Q: What does revPBE give for BiPbO<sub>2</sub> in P6<sub>3</sub>/mmc?
A: The average DOS within approximately ±0.2 eV of the Fermi level is 0.500 states/eV per atom.